DFT results

Q: What does MACE-MPA-0 (machine-learned potential) give for rhombohedral CsRhSeS [R3m]?
A: The formation energy referenced to the R-3m phases of CsRhSe2 and CsRhS2 is 6.188 meV per atom.